{"formula": "MFM capacitor at 0 V (ferroelectric: Pca21 Hf₀.₅Zr₀.₅O₂ (001), both electrodes: Si-terminated CoSi₂ (001))", "case": "8 cation planes thick, ordered alloy, fluorite-type CoSi2 strained to fit the film, abrupt single-domain model, polarization counted from cubic fluorite, with 1 O added for each outermost cation at its top interface, polarized away from the top interface, planes counted from the interface that the polarization points away from", "xc": "r²SCAN+rVV10", "remark": "not checked against measurements; the electrode is strained by up to 5.1%", "mean cation Bader charge in cation plane 7 [e]": 2.66, "mean cation Bader charge in cation plane 8 [e]": 2.30}
{"formula": "shorted capacitor of wurtzite Al0.67Sc0.33N (0001) on Pt(111) and under Zr-ended ZrN(111)", "case": "8 cation planes thick, ordered alloy with zigzag chains of the rarer cation, fcc Pt and rock-salt ZrN strained to fit the film, abrupt single-domain model, polarized toward the top interface, planes counted from the interface that the polarization points away from", "xc": "r²SCAN+rVV10", "remark": "not checked against measurements", "mean cation Bader charge in cation plane 7 [e]": 2.23, "mean cation Bader charge in cation plane 8 [e]": 1.48}
{"formula": "zero-bias MIM junction of FE Hf₀.₅Zr₀.₅O₂(001) (Pca2_1) with W(110) on both sides", "case": "8 cation planes thick, ordered alloy, bcc W strained to fit the film, abrupt single-domain model, polarization counted from cubic fluorite, with Sr in place of all the outermost cations and 1 O removed for each outermost cation at its top interface, polarized toward the top interface, planes counted from the interface that the polarization points away from", "xc": "r²SCAN+rVV10", "remark": "not checked against measurements; the film became distorted at an interface", "mean cation Bader charge in cation plane 7 [e]": 2.61, "mean cation Bader charge in cation plane 8 [e]": 1.53}